compound  symmetry  system  method  decrease in step formation energy per step period upon structural relaxation [meV]  number of extra broken bonds per step period relative to the terraces (2.92 Å cutoff)  step-edge repeat length [Å]  step height [Å]
hexagonal cobalt metal  P6₃/mmc  surface step with line direction [0001] on the (101̄0) plane, monolayer-high step on the unreconstructed (31̄2̄0) vicinal surface, 6.1 Å wide terraces with closely spaced top two planes, PBEsol minimum-energy edge termination with 7-fold coordinated Co as its least coordinated atom  GGA-PBEsol  53  3  3.96  2.13